Simulation summary

r2SCAN+rVV10 run on CaAcBiTe (space group R3m, rhombohedral) finished: convex hull distance ΔE_hull = 70 meV/atom, energy of cohesion = 4.31 eV per atom, D_calc = 6.84 g cm⁻³, formation energy per atom including spin-orbit coupling = -1.526 eV per atom
r2SCAN+rVV10 shifted to the HSE06 gap run on ZnInCl3 (space group Cc) finished: refractive index at 589 nm at 3° to the c axis = 1.95, refractive index along the b axis at 589 nm = 1.99, RI at 589 nm (almost normal to the bc plane) = 2.01
r2SCAN meta-GGA run on TiVCrMn (space group P4mm) finished: titanium site moment = -0.68 Bohr magnetons, vanadium site moment = -1.69 Bohr magnetons, chromium site moment = 2.03 Bohr magnetons, manganese site moment = 2.71 Bohr magnetons
r2SCAN+rVV10 shifted to the HSE06 gap run on C8H8Cl2CoN2S2 (space group C2/c, monoclinic) finished: refractive index at 589 nm at 26° to the c axis = 1.72, refractive index along the b axis at 589 nm = 1.98, n (λ = 589 nm, E at 39° to a) = 2.30
r2SCAN meta-GGA run on Sr2CePaN4 (space group P2/m) finished: spontaneous magnetization = 0.072 T, degree of spin polarisation at the Fermi energy = 69 %
r2SCAN meta-GGA run on Mn3Ni (space group Pmmn) finished: resistivity × MFP, worst axis = 101 ×10⁻¹⁶ Ω m²
r2SCAN+U run on CsNp(PO4)2 (space group P-3, trigonal) finished: phosphorus 3p occupation number per atom = 1.0, phosphorus 3p band centre (filled states only, valence band top at zero) = -4.87 eV, oxygen 2p occupation number per atom = 4.9, oxygen 2p band centre (filled states only, valence band top at zero) = -2.73 eV
r2SCAN meta-GGA run on Mn2Zn (space group Cmcm) finished: ⟨q_Bader⟩(Mn) = 0.23 e, ⟨q_Bader⟩(Zn) = -0.46 e
r2SCAN meta-GGA run on Co8In (space group I4/mmm, tetragonal) finished: volume = 11.8 Å³ per atom
r2SCAN meta-GGA run on Ag7TaS6 (space group Pc, monoclinic) finished: calculated smallest direct band-gap energy Eg,dir = 1.10 eV, calculated band gap in the presence of spin-orbit coupling = 1.09 eV
r2SCAN meta-GGA run on BaZrO3 (space group R-3, rhombohedral) finished: mean Bader basin volume V_Bader of Ba = 23.9 Å^3, mean Bader basin volume V_Bader of Zr = 10.5 Å^3, mean Bader basin volume V_Bader of O = 15.8 Å^3
r2SCAN meta-GGA run on ScNiAs2 (space group I4/mmm, tetragonal) finished: absolute value of eQV_zz/h at the nickel nucleus = 0.578 MHz, maximum nickel nuclear quadrupole resonance (NQR) frequency = 0.289 MHz
r2SCAN+U run on CsCeCu2Cl8 (space group C2/m, monoclinic) finished: net spin moment = 0.00 μB per atom
r2SCAN meta-GGA run on Li2OsO5 (space group Cc, monoclinic) finished: effective mass of electrons at an angle of 8° to the crystallographic a axis = 4.0 m_0, electron effective mass along b = 10 m_0, electron m* at 8° relative to the a–b plane normal = 33 m_0
r2SCAN+rVV10 run on SrY6OsBr12 (space group R-3, rhombohedral) finished: ⟨q_Bader⟩(Sr) = 1.58 e, ⟨q_Bader⟩(Y) = 1.79 e, ⟨q_Bader⟩(Os) = -3.06 e, ⟨q_Bader⟩(Br) = -0.77 e
r2SCAN+rVV10 run on Na2Y2NpSe6 (space group C2/m, monoclinic) finished: formation energy = -1.86 eV per atom
r2SCAN meta-GGA run on RbAlO2 (space group Fd-3m, cubic) finished: mean Bader basin volume V_Bader of Rb = 24.9 Å^3, mean Bader basin volume V_Bader of Al = 3.4 Å^3, mean Bader basin volume V_Bader of O = 18.2 Å^3
r2SCAN meta-GGA run on Sr2Au2Ge3 (space group Cmcm, orthorhombic) finished: ⟨q_Bader⟩(Sr) = 1.40 e, ⟨q_Bader⟩(Au) = -0.71 e, ⟨q_Bader⟩(Ge) = -0.46 e
r2SCAN+rVV10 run on ordered Mg0.5Hg0.5Se (space group Pmn21, orthorhombic) finished: mean Bader basin volume V_Bader of Mg = 6.8 Å^3, mean Bader basin volume V_Bader of Hg = 27.0 Å^3, mean Bader basin volume V_Bader of Se = 38.0 Å^3
r2SCAN meta-GGA run on Nb3Rh4In (space group Pmma, orthorhombic) finished: σ_abs/V for a small spherical nanoparticle in water at λ = 400–700 nm = 11 μm²/μm³, σ_abs/V for a small spherical nanoparticle in water at λ = 700–1350 nm = 3.8 μm²/μm³
r2SCAN+rVV10 run on SrAu2SnS4 (space group I222, orthorhombic) finished: m*h,∥c = 0.37 m_0, hole mass along the b-axis = 0.58 m_0, hole effective mass along the a axis = 1.8 m_0
r2SCAN meta-GGA run on Li6AuSn (space group R-3m, rhombohedral) finished: real part of the dielectric constant at a wavelength of 633 nm = -10, imaginary part of the dielectric function at 633 nm = 17
r2SCAN+rVV10 run on CeCuBr6 (space group C2/m, monoclinic) finished: dNN(Cu–Br) = 2.47 Å, dNN(Ce–Br) = 2.72 Å
r2SCAN meta-GGA run on Sc5RuIr4 (space group P4/mmm, tetragonal) finished: G = 85.5 GPa, Young's modulus (Y) = 221 GPa, negative ratio of transverse to axial strain = 0.29, D_calc = 11 g cm⁻³, inverse volume compressibility = 176 GPa, universal anisotropy index A^U = 0.00